formula, case, theory, remark, result
reaction AlH(CH3)2* → Al(CH3)2* + H* on Al-terminated RuAl(100) precovered with 6.5 CH3 per nm², 1.07 nm² cell, RPBE//rev-vdW-DF2, "the barrier may be too high, as the path starts above the reactants' lowest state; the layer rearranges into a higher form than its reference, and a lower one may exist", "Ea,app (from the gas-phase reactant) 1.89 eV; difference in gas-referenced transition-state energy between the covered and clean surfaces (covered − clean) 2.17 eV"
HCHO(a) → HCO(a) + H(a) on the Ru(0001) surface with a preadsorbed fluorine density of 11.8 atoms/nm², 1.02 nm² cell, optB88-vdW//rev-vdW-DF2, "the same calculation in rev-vdW-DF2 missed its lab check on clean surfaces' barriers; the barrier may be far too high, as the path may not begin at the reactant's lowest pose; any barrier to entering the layer is left out", "Ea,app (from the gas-phase reactant) -0.05 eV"
surface reaction Si2Cl6(a) → SiCl2SiCl3(a) + Cl(a) on the Si termination of CoSi2(111) in the presence of 16.1 preadsorbed Si atoms per nm², 1.12 nm² cell, RPBE//rev-vdW-DF2, -, "Ea,app (from the gas-phase reactant) 1.61 eV; difference in gas-referenced transition-state energy between the covered and clean surfaces (covered − clean) -0.09 eV"
the reaction CH3CH2I* → CH3CHI* + H* on Rh(111) precovered with 1.9 (MeCp) per nm², 1.57 nm² cell, rev-vdW-DF2, "this method missed its lab check on clean surfaces' barriers; any barrier to entering the layer is left out; only an estimate, as no saddle converged; further bonds break past the saddle; the top lies below the separated reactants or products", "Ea,app (from the gas-phase reactant) -0.77 eV"
I transfer to the surface (SiH2I2* → SiH2I* + I*) on the Si-terminated TaSi2(10-12) slab with a preadsorbed Cl layer of 9.2 atoms nm⁻², 1.53 nm² cell, RPBE//rev-vdW-DF2, "the layer has a lower arrangement that the search missed; the barrier may be too high, as the path starts above the reactants' lowest state; the surface itself rearranges; counts from the reactant's rearranged layer; the top may be too high, as its layer is in a higher form than the reactant's; may include a further rebuilding of the surface; the layer is metastable; DFT didn't follow the whole path", "Ea,app (from the gas-phase reactant) 4.04 eV"
the reaction Ir(MeCp)(cod)* → Ir(cyclo[CCH2CH2CHCHCH2CH2CH])(MeCp)* + H* on Ir(211) precovered with 1.1 (MeCp) per nm², "1.82 nm² cell, cod: 1,5-cyclooctadiene", optB88-vdW//rev-vdW-DF2, the same calculation in rev-vdW-DF2 missed its lab check on clean surfaces' barriers, "Ea,app (from the gas-phase reactant) -3.30 eV"
reaction Pt(CH3)3(Cp)* → Pt(CH2)(CH3)2(Cp)* + H* on Si-terminated PtSi(011) (axes b < a < c) precovered with 2.5 H per nm², 1.58 nm² cell, optB88-vdW//rev-vdW-DF2, the same calculation in rev-vdW-DF2 missed its lab check on clean surfaces' barriers; any barrier to entering the layer is left out, "Ea,app (from the gas-phase reactant) 0.11 eV"
the reaction WO2F2* → WO2F* + F* on Si-terminated tetragonal WSi2(112) precovered with 4.8 O per nm², 1.24 nm² cell, optB88-vdW//rev-vdW-DF2, "the same calculation in rev-vdW-DF2 missed its lab check on clean surfaces' barriers; the barrier may be too high, as the path starts above the reactants' lowest state; the saddle has no imaginary mode on a rigid slab; the surface itself rearranges; any barrier to entering the layer is left out", "Ea,app (from the gas-phase reactant) -2.99 eV"